First-principles data

formula & space group & method & remark & ΔHf [eV/atom] & experiment \\
\hline
Ca2Co4Si2GeSb & Amm2 & DFT (PBEsol) & - & -0.5 & - \\
TaMoPt2 & Cmmm & DFT (r2SCAN) & - & -0.5 & - \\
CsVCl6 & C2/m & DFT (PBEsol) & - & -1.3 & - \\
TaTi2InB & P4/mmm & DFT (PBEsol) & - & -0.3 & - \\
dibarium silicate & I4/mmm & DFT (r2SCAN) & - & -2.9 & Ba2SiO4 (Pnma): formation enthalpy -544.8 kcal/mol, or -3.375 eV/atom \\
Tl2ZrBr6 & R-3 & rVV10 & - & -1.5 & - \\
Cs2CoRhS4 & Imm2 & DFT (r2SCAN) & - & -0.8 & - \\
K2TeI4 & I4/mmm & DFT (LDA) & - & -1.2 & - \\
Sr2YFeO6 & Fm-3m & WC & not the ground state; doubtful: it includes the strain energy of another functional's geometry & -2.5 & - \\
MoAgZn2 & P4/mmm & WC & - & 0.0 & - \\
VRuO4 & Cmmm & revTPSS & doubtful: it includes the strain energy of another functional's geometry & -1.6 & - \\
Hf2Ta2C3 & I4/mmm & DFT (r2SCAN) & - & -0.8 & - \\